cristobalite-like GeSe2 (I-42d), -1.6% uniaxial strain along [100] / DFT-PBEsol / average electron effective mass: 0.51 m₀
Ge2As2Te5 (P-3m1) / rev-vdW-DF2 (remark: doubtful: the gap is so narrow that the bands may be inverted) / average electron effective mass: 0.06 m₀
Cd2GeO8Sn2 (No. 12) / DFT-PBEsol / average electron effective mass: 0.19 m₀
SbNbC2 (P63mc), at 1 GPa / PBE+D3(BJ) (remark: doubtful: the gap is so narrow that the bands may be inverted) / average electron effective mass: 0.40 m₀
GaInS2, 2D form, strained +1% along both in-plane axes / DFT-r2SCAN / average electron effective mass: 0.22 m₀
Rb2InScSe4 (I-42m) / DFT-PBEsol / average electron effective mass: 0.53 m₀
α-cristobalite O2Si (No. 92), +2.4% strain along the [100] axis, no transverse cell relaxation / DFT-r2SCAN / average electron effective mass: 0.54 m₀; vs lab value: O2Si (amorphous): electron mass = 0.5 m_e (film, tunnelling effective mass, thermally grown thin oxide, Fowler-Nordheim tunnelling)
Cs2I6Pt (No. 225), +2.4% (111) biaxial strain / r2SCAN+rVV10 / average electron effective mass: 0.38 m₀